- Ta5Ga2Sn (I4/mcm): r²SCAN tantalum 5d occupation number per atom 4.1, DOS-weighted average of E − E_F over occupied Ta 5d states -1.97 eV, gallium 4s occupation number per atom 1.0, DOS-weighted average of E − E_F over occupied Ga 4s states -7.25 eV, gallium 4p occupation number per atom 2.4, DOS-weighted average of E − E_F over occupied Ga 4p states -3.15 eV
- Hf2VB6 (P6/mmm): r²SCAN hafnium 5d occupation number per atom 3.0, DOS-weighted average of E − E_F over occupied Hf 5d states -4.49 eV, vanadium 3d occupation number per atom 3.8, DOS-weighted average of E − E_F over occupied V 3d states -2.66 eV, boron 2p occupation number per atom 2.5, DOS-weighted average of E − E_F over occupied B 2p states -5.45 eV
- SrTi2Nb2O6 (P4/mmm): r2SCAN+U titanium 3d occupation number per atom 2.2, DOS-weighted average of E − E_F over occupied Ti 3d states -4.16 eV, niobium 4d occupation number per atom 3.6, DOS-weighted average of E − E_F over occupied Nb 4d states -3.08 eV, oxygen 2p occupation number per atom 5.0, DOS-weighted average of E − E_F over occupied O 2p states -5.40 eV
- TlLaW2O8 (C2/m): r²SCAN thallium 6s occupation number per atom 1.9, band center ε_6s − E_VBM of occupied Tl states -2.53 eV, thallium 6p occupation number per atom 0.5, band center ε_6p − E_VBM of occupied Tl states -3.20 eV, lanthanum 5d occupation number per atom 1.0, band center ε_5d − E_VBM of occupied La states -3.67 eV
- InGa4Bi (F-43m): r²SCAN indium 5s occupation number per atom 1.4, DOS-weighted average of E − E_F over occupied In 5s states -4.06 eV, indium 5p occupation number per atom 1.5, gallium 4s occupation number per atom 1.3, DOS-weighted average of E − E_F over occupied Ga 4s states -5.20 eV, gallium 4p occupation number per atom 1.8
- C10H8FNO4 (P-1): r2SCAN+rVV10 nitrogen 2p occupation number per atom 1.9, band center ε_2p − E_VBM of occupied N states -8.25 eV, fluorine 2p occupation number per atom 5.1, band center ε_2p − E_VBM of occupied F states -6.69 eV
- Fr2Na2IrO4 (C2/m): r²SCAN iridium 5d occupation number per atom 6.7, band center ε_5d − E_VBM of occupied Ir states -3.81 eV, oxygen 2p occupation number per atom 5.1, band center ε_2p − E_VBM of occupied O states -3.05 eV
- K2CaThF8 (I-4m2): r²SCAN potassium 3p occupation number per atom 6.0, band center ε_3p − E_VBM of occupied K states -8.71 eV, thorium 6d occupation number per atom 1.1, band center ε_6d − E_VBM of occupied Th states -2.09 eV, thorium 5f occupation number per atom 0.6, band center ε_5f − E_VBM of occupied Th states -1.14 eV
- NiTeSe3 (C2/m): r²SCAN nickel 3d occupation number per atom 8.7, DOS-weighted average of E − E_F over occupied Ni 3d states -2.19 eV, tellurium 5s occupation number per atom 2.0, DOS-weighted average of E − E_F over occupied Te 5s states -11.83 eV, tellurium 5p occupation number per atom 3.6, DOS-weighted average of E − E_F over occupied Te 5p states -4.14 eV
- Y3CSe (C2/c): r²SCAN yttrium 4d occupation number per atom 1.9, DOS-weighted average of E − E_F over occupied Y 4d states -2.37 eV, carbon 2p occupation number per atom 3.4, DOS-weighted average of E − E_F over occupied C 2p states -2.14 eV, selenium 4p occupation number per atom 4.6, DOS-weighted average of E − E_F over occupied Se 4p states -4.58 eV
- LaPtZn2Ga (Imm2): r²SCAN lanthanum 5d occupation number per atom 2.3, DOS-weighted average of E − E_F over occupied La 5d states -2.48 eV, lanthanum 4f occupation number per atom 0.2, DOS-weighted average of E − E_F over occupied La 4f states -1.74 eV, platinum 5d occupation number per atom 9.1, DOS-weighted average of E − E_F over occupied Pt 5d states -3.42 eV
- Ti6IrBi2 (P-62m): r²SCAN bismuth 6p occupation number per atom 3.8, DOS-weighted average of E − E_F over occupied Bi 6p states -3.80 eV